compound; space group; system; functional; specific surface energy [J/m²]
Hf4GaSnN2; P-6m2; (11-20) surface, 8.0 Å film; DFT (r2SCAN); 1.7
PtSbSe(010) surface; Pmn21; 20.7 Å film; MACE-MPA-0 (machine-learned potential); 1.1